First-principles data

BaBF5 (Pmn21), (100) surface, 5.0 Å film by hybrid DFT (HSE06) => specific surface energy 0.20 J m-2
Ta3Ga2N (P4132), (001) surface, 3.5 Å film by PET-MAD-S 1.6 (machine-learned potential) => specific surface energy 2.51 J m-2